Calculated properties

Compound & System & Method & Remark & Result \\
\hline
rock salt Al0.75Sc0.25N with Hf on 8.33% of the cation sites and C on 8.33% of the anion sites & stress-free, one quasi-random Al32Sc12Hf4C4N44 cell & r2SCAN+rVV10 & - & cell volume normalized per cation site 19.07 Å3 \\
tetragonal (P42/nmc) ZrO2 with Ga on 6.25% of the cation sites and compensating vacancies on 1.56% of the O sites & clamped to the polar phase's (111) plane at -2% biaxial strain, in its own lowest orientation, one quasi-random Zr30Ga2O63 cell & r2SCAN+rVV10 & - & cell volume normalized per cation site 33.31 Å3; mean in-plane stress (tensile positive) -1.8 GPa \\
wurtzite GaN with 4.17% Sc on the cation sublattice & zero pressure, single Ga$_{46}$Sc$_{2}$N$_{48}$ SQS realization, lowest switching path found with all atoms free to move independently, 48 f.u. & r2SCAN+rVV10 & - & saddle-point volume per cation site 23.40 Å3; c/a (TS) 1.638; theoretical band gap (at the transition state) 2.28 eV \\
Hf$_{0.5}$Zr$_{0.5}$O$_{2}$, orthorhombic, space group Pbcn (No. 60) & polar-phase (001) in-plane lattice, ε$_{∥}$ = -1%, this phase in its lowest-energy epitaxial orientation, single quasirandom Hf$_{16}$Zr$_{16}$O$_{64}$ supercell & r2SCAN+rVV10 & - & cell volume normalized per cation site 36.71 Å3; mean in-plane stress (tensile positive) 1.0 GPa \\
wurtzite ZnO with 25% Ca on the cation sublattice & (0001) film, equibiaxial strain 0%, one SQS realization, cell contents Zn$_{36}$Ca$_{12}$O$_{48}$ & r2SCAN+rVV10 & - & cell volume normalized per cation site 25.59 Å3; axial ratio 1.543; average internal structural parameter u 0.3941; mean in-plane stress (tensile positive) 0.0 GPa \\
wurtzite GaN with Y on 4.17% of the cation sites & stress-free, one quasi-random Ga46Y2N48 cell, lowest unconstrained path found for polarization reversal in 48 formula units & r2SCAN+rVV10 & - & saddle-point volume per cation site 23.70 Å3; c/a (TS) 1.653; theoretical band gap (at the transition state) 2.16 eV \\
polar orthorhombic (Pca21) Hf0.5Zr0.5O2 with Ce on 6.25% of the cation sites & (111) film at +3% biaxial strain, one quasi-random Hf15Zr15Ce2O64 cell, lowest unconstrained path found for polarization reversal in 32 formula units & r2SCAN+rVV10 & - & saddle-point volume per cation site 34.82 Å3; theoretical band gap (at the transition state) 2.41 eV \\
Hf$_{0.5}$Zr$_{0.5}$O$_{2}$ in the tetragonal P42/nmc structure with Mg replacing 6.25% of the cations, charge-balanced by vacancies on 3.12% of the O sites & polar-phase (111) in-plane lattice, ε$_{∥}$ = 0%, this phase in its lowest-energy epitaxial orientation, single quasirandom Hf$_{15}$Zr$_{15}$Mg$_{2}$O$_{62}$ supercell & r2SCAN+rVV10 & the tetragonal cell is distorted, and is tetragonal only on average & cell volume normalized per cation site 33.04 Å3; mean in-plane stress (tensile positive) -0.3 GPa \\
wurtzite BeO with 16.7% Zn on the cation sublattice & zero stress, one Be$_{40}$Zn$_{8}$O$_{48}$ special quasirandom structure (SQS) & r2SCAN+rVV10 & - & cell volume normalized per cation site 15.09 Å3; axial ratio 1.621; average internal structural parameter u 0.3782 \\
wurtzite AlN co-doped with Zn (16.7% of cation sites) and Zr (16.7% of cation sites) & (0001) film, equibiaxial strain 0%, one SQS realization, cell contents Al$_{32}$Zn$_{8}$Zr$_{8}$N$_{48}$ & r2SCAN+rVV10 & - & cell volume normalized per cation site 22.73 Å3; axial ratio 1.571; average internal structural parameter u 0.3875; mean in-plane stress (tensile positive) 0.0 GPa \\
HfO$_{2}$ (polar orthorhombic, No. 29) doped with Ga and Nb on 12.5% and 12.5% of the cation sites respectively & zero stress, one Hf$_{24}$Ga$_{4}$Nb$_{4}$O$_{64}$ special quasirandom structure (SQS) & r2SCAN+rVV10 & - & cell volume normalized per cation site 32.67 Å3; average polar anion displacement relative to the fluorite structure 0.234 Å \\
wurtzite Ga$_{0.75}$Sc$_{0.25}$N with 8.33% In on the cation sublattice & zero stress, one Ga$_{32}$Sc$_{12}$In$_{4}$N$_{48}$ special quasirandom structure (SQS) & r2SCAN+rVV10 & - & cell volume normalized per cation site 24.63 Å3; axial ratio 1.590; average internal structural parameter u 0.3834 \\
wurtzite GaN co-doped with Ca (8.33% of cation sites) and Ge (8.33% of cation sites) & zero stress, one Ga$_{40}$Ca$_{4}$Ge$_{4}$N$_{48}$ special quasirandom structure (SQS) & r2SCAN+rVV10 & - & cell volume normalized per cation site 23.47 Å3; axial ratio 1.626; average internal structural parameter u 0.3774 \\
tetragonal (P42/nmc) ZrO2 with Mg on 3.12% of the cation sites and compensating vacancies on 1.56% of the O sites & clamped to the polar phase's (001) plane at 0% biaxial strain, in its own lowest orientation, one quasi-random Zr31MgO63 cell & r2SCAN+rVV10 & - & cell volume normalized per cation site 33.77 Å3; mean in-plane stress (tensile positive) 1.4 GPa \\
wurtzite Al$_{0.67}$Sc$_{0.33}$N with 16.7% B on the cation sublattice & (0001) film, equibiaxial strain -1%, one SQS realization, cell contents Al$_{24}$Sc$_{16}$B$_{8}$N$_{48}$ & r2SCAN+rVV10 & - & cell volume normalized per cation site 21.54 Å3; axial ratio 1.538; average internal structural parameter u 0.4037; mean in-plane stress (tensile positive) -3.1 GPa \\
wurtzite AlN with 16.7% Fe on the cation sublattice & zero stress, one Al$_{40}$Fe$_{8}$N$_{48}$ special quasirandom structure (SQS) & r2SCAN+rVV10 & an electronic state is unsure & cell volume normalized per cation site 21.19 Å3; axial ratio 1.602; average internal structural parameter u 0.3815; total magnetization of the cell, spin only, initialized ferromagnetically 40 μ_B \\
Ti-substituted Hf$_{0.5}$Zr$_{0.5}$O$_{2}$ with the tetragonal P42/nmc structure and an Ti cation fraction of 6.25% & polar-phase (001) in-plane lattice, ε$_{∥}$ = 0%, this phase in its lowest-energy epitaxial orientation, single quasirandom Hf$_{15}$Zr$_{15}$Ti$_{2}$O$_{64}$ supercell & r2SCAN+rVV10 & the tetragonal cell is distorted, and is tetragonal only on average & cell volume normalized per cation site 33.30 Å3; mean in-plane stress (tensile positive) -0.9 GPa \\
calcium-doped Hf$_{0.5}$Zr$_{0.5}$O$_{2}$ in the polar Pca2_1 phase, Ca on 3.12% of cation sites with compensating V_O on 1.56% of O sites & biaxially strained (-2%) (111) film, single Zr$_{16}$Hf$_{15}$CaO$_{63}$ SQS, coherent polarization reversal by exchange of the polar and nonpolar spacer layers & r2SCAN+rVV10 & - & saddle-point volume per cation site 33.42 Å3; theoretical band gap (at the transition state) 4.19 eV \\
ZrO$_{2}$ in space group Pca2₁ (No. 29) & (101) film, equibiaxial strain +2% (tensile positive) & r2SCAN+rVV10 & - & cell volume normalized per cation site 34.68 Å3; average polar anion displacement relative to the fluorite structure 0.264 Å; mean in-plane stress (tensile positive) 6.6 GPa \\
layered hexagonal GaN alloyed with Sc (16.7% of the cation sublattice), flat layers imposed & epitaxially strained to the (0001) plane of the wurtzite phase at -1% biaxial strain, single Ga$_{40}$Sc$_{8}$N$_{48}$ SQS & r2SCAN+rVV10 & - & cell volume normalized per cation site 22.51 Å3; axial ratio 1.583; mean in-plane stress (tensile positive) -25.0 GPa \\
wurtzite Al$_{0.83}$Sc$_{0.17}$N with 16.7% Gd on the cation sublattice & zero stress, one Al$_{32}$Sc$_{8}$Gd$_{8}$N$_{48}$ special quasirandom structure (SQS) & r2SCAN+rVV10 & - & cell volume normalized per cation site 24.26 Å3; axial ratio 1.545; average internal structural parameter u 0.3924 \\
wurtzite GaN with 8.33% Y on the cation sublattice & (0001) film, equibiaxial strain +1%, one SQS realization, cell contents Ga$_{44}$Y$_{4}$N$_{48}$ & r2SCAN+rVV10 & - & cell volume normalized per cation site 23.88 Å3; axial ratio 1.586; average internal structural parameter u 0.3825; mean in-plane stress (tensile positive) 3.7 GPa \\
yttrium-doped Hf$_{0.5}$Zr$_{0.5}$O$_{2}$ in the polar Pca2_1 phase, Y on 6.25% of cation sites with compensating V_O on 1.56% of O sites & (111) film, equibiaxial strain +3%, one SQS realization, cell contents Hf$_{15}$Zr$_{15}$Y$_{2}$O$_{63}$ & r2SCAN+rVV10 & - & cell volume normalized per cation site 34.95 Å3; average polar anion displacement relative to the fluorite structure 0.222 Å; mean in-plane stress (tensile positive) 8.1 GPa \\
polar orthorhombic (space group No. 29) ZrO$_{2}$ co-substituted with Gd (6.25% of cation sites) and Ga (6.25% of cation sites) plus compensating O-site vacancies (3.12% of O sites) & zero stress, one Zr$_{28}$Gd$_{2}$Ga$_{2}$O$_{62}$ special quasirandom structure (SQS) & r2SCAN+rVV10 & - & cell volume normalized per cation site 34.22 Å3; average polar anion displacement relative to the fluorite structure 0.241 Å \\